Computed values

According to r2SCAN, an extra N atom in amorphous Al60Ti40 (in one cell, at the most stable site, with nearby atoms Al 1.99, Ti 2.03, Ti 2.03, Al 2.05, Ti 2.21, Ti 2.26 Å away) (remark: a learned potential made the glass) has an ω_min of the three N vibrational modes in the frozen-host approximation of 381 cm⁻¹, a ν2 of N (fixed host, ν1 ≤ ν2 ≤ ν3) of 473 cm⁻¹ and an ω_max of the three N vibrational modes in the frozen-host approximation of 564 cm⁻¹.